SrLa3Ti4O12 (Pmm2), Cl substituting for O (site 2 of 6), 1 in 24
functional: mBEEF
density of states N(E) averaged over approximately E$_F$ ± 0.4 eV: 0.461 states/eV per atom

ZnAg$_5$Sb (P4/mmm, tetragonal)
functional: DFT-HSE06
density of states N(E) averaged over approximately E$_F$ ± 0.4 eV: 0.327 states/eV per atom

Ni$_3$PdSr$_2$As$_4$ (P$\bar{4}$m2, tetragonal)
functional: DFT-r2SCAN
density of states N(E) averaged over approximately E$_F$ ± 0.4 eV: 0.573 states/eV per atom

PuSe (Fm$\bar{3}$m, cubic)
functional: DFT-r2SCAN
density of states N(E) averaged over approximately E$_F$ ± 0.4 eV: 1.208 states/eV per atom
spin polarization near the Fermi level: 80.42 %
maximum site-projected spin moment: 5.226 μB

Ga$_3$S$_4$ (I4$_1$/amd, tetragonal)
functional: DFT-PBEsol
density of states N(E) averaged over approximately E$_F$ ± 0.4 eV: 0.263 states/eV per atom

Zr$_2$ScAs (Cmcm, orthorhombic), P dopant on an As site, 1 out of 6
functional: r2SCAN+SOC
density of states N(E) averaged over approximately E$_F$ ± 0.4 eV: 0.817 states/eV per atom

Pt$_8$Sc$_2$As (P4/mmm, tetragonal), neutral Sc-site vacancy, 33-atom host supercell
functional: DFT-PBEsol
density of states N(E) averaged over approximately E$_F$ ± 0.4 eV: 0.556 states/eV per atom

Os$_3$RuP$_2$O$_{10}$ (C2/m, monoclinic)
functional: DFT-PBEsol
density of states N(E) averaged over approximately E$_F$ ± 0.4 eV: 0.169 states/eV per atom
E$_{mix}$ (ref. Os$_2$PO$_5$ and Ru$_2$PO$_5$, both I41/amd): -4.402 meV atom⁻¹

MgHfAl2 (P4/mmm), Cu substituting for Mg, 1 in 8
functional: OFR2
density of states N(E) averaged over approximately E$_F$ ± 0.4 eV: 0.311 states/eV per atom

Ga$_4$ZnIr (I4/mcm, tetragonal), neutral Ga-on-Ir antisite defect, 24-atom host supercell
functional: HISS
density of states N(E) averaged over approximately E$_F$ ± 0.4 eV: 0.318 states/eV per atom

Al$_2$VTi$_3$C$_2$ (P$\bar{3}$m1, trigonal)
functional: DFT-r2SCAN
density of states N(E) averaged over approximately E$_F$ ± 0.4 eV: 0.427 states/eV per atom

Co$_3$Si (Pm$\bar{3}$m, cubic)
functional: DFT-r2SCAN
density of states N(E) averaged over approximately E$_F$ ± 0.4 eV: 0.863 states/eV per atom
spin polarization near the Fermi level: -50.53 %
maximum site-projected spin moment: 1.573 μB

Zn$_4$PdHf (P4/mmm, tetragonal)
functional: DFT-r2SCAN
density of states N(E) averaged over approximately E$_F$ ± 0.4 eV: 0.433 states/eV per atom

AlZr$_3$C$_2$ MAX phase, Hg dopant on an Al site, 1 out of 6
functional: GAM
density of states N(E) averaged over approximately E$_F$ ± 0.4 eV: 0.349 states/eV per atom

PtLaSi$_2$ (Cmcm, orthorhombic)
functional: DFT-PBEsol
density of states N(E) averaged over approximately E$_F$ ± 0.4 eV: 0.369 states/eV per atom

Al$_4$NiRh$_3$ (P4/mmm, tetragonal)
functional: DFT-PBEsol
density of states N(E) averaged over approximately E$_F$ ± 0.4 eV: 0.365 states/eV per atom

SnGa$_2$Ca (Pnma, orthorhombic)
functional: r2SCAN+D3(BJ)
density of states N(E) averaged over approximately E$_F$ ± 0.4 eV: 0.238 states/eV per atom

NaSi$_6$ (Cmcm, orthorhombic)
functional: DFT-PBEsol
density of states N(E) averaged over approximately E$_F$ ± 0.4 eV: 0.233 states/eV per atom

Zr$_2$Hf$_4$C$_5$ (R$\bar{3}$m, rhombohedral), vanadium dopant on a Hf site (site 1 of 2), 1 out of 12
functional: DFT-HSE06
density of states N(E) averaged over approximately E$_F$ ± 0.4 eV: 0.332 states/eV per atom

CaF2-type Al$_2$Pt, Co dopant on an Al site, 1 out of 16
functional: DFT-PBEsol
density of states N(E) averaged over approximately E$_F$ ± 0.4 eV: 0.451 states/eV per atom
spin polarization near the Fermi level: -9.71 %
total spin magnetic moment of the cell: 0.613 μB
maximum site-projected spin moment: 0.803 μB

CuPtTe$_4$ (P2/m, monoclinic), neutral Cu-site vacancy, 48-atom host supercell
functional: DFT-PBEsol
density of states N(E) averaged over approximately E$_F$ ± 0.4 eV: 0.521 states/eV per atom

La2Rh4InSn3 (P-4m2), neutral In interstitial, 30-atom cell
functional: DFT-r2SCAN
density of states N(E) averaged over approximately E$_F$ ± 0.4 eV: 0.547 states/eV per atom

Zr5Te4 (I4/m), Ta substituting for Zr (12-fold site), 10% Ta
functional: DFT-r2SCAN
density of states N(E) averaged over approximately E$_F$ ± 0.4 eV: 0.533 states/eV per atom

AlTaTiC (P$\bar{6}$m2, hexagonal), B dopant on a C site, 1 out of 8
functional: DFT-PBEsol
density of states N(E) averaged over approximately E$_F$ ± 0.4 eV: 0.327 states/eV per atom

Zr4RhCo (I422), neutral H interstitial, 24-atom cell
functional: DFT-r2SCAN
density of states N(E) averaged over approximately E$_F$ ± 0.4 eV: 1.056 states/eV per atom

covellite CuS (P6$_3$/mmc, hexagonal), P dopant on a S site (4-fold site), 16.7% P-doped
functional: DFT (LDA)
density of states N(E) averaged over approximately E$_F$ ± 0.4 eV: 0.338 states/eV per atom

Rh$_2$CaGe$_2$ (I4/mmm, tetragonal)
functional: AM05
density of states N(E) averaged over approximately E$_F$ ± 0.4 eV: 0.366 states/eV per atom

Cu$_3$AsS$_4$ (P$\bar{4}$3m, cubic)
functional: HSEsol
density of states N(E) averaged over approximately E$_F$ ± 0.4 eV: 0.126 states/eV per atom

Ni$_3$IrGeSi$_3$ (R3, rhombohedral)
functional: DFT (LDA)
density of states N(E) averaged over approximately E$_F$ ± 0.4 eV: 0.343 states/eV per atom

Cr$_3$W$_{13}$ (Amm2, orthorhombic), Ti dopant on a W site (site 2 of 7), 1 out of 26
functional: SG4
density of states N(E) averaged over approximately E$_F$ ± 0.4 eV: 0.546 states/eV per atom

In7Sn5 (Pmm2), Al substituting for Sn (next to 6 In and 6 Sn), 20% Al
functional: DFT (LDA)
remark: doubtful
density of states N(E) averaged over approximately E$_F$ ± 0.4 eV: 0.461 states/eV per atom

VCa$_6$S$_8$ (Fm$\bar{3}$m, cubic)
functional: DFT-PBEsol
density of states N(E) averaged over approximately E$_F$ ± 0.4 eV: 0.270 states/eV per atom
spin polarization near the Fermi level: 98.33 %
maximum site-projected spin moment: 1.020 μB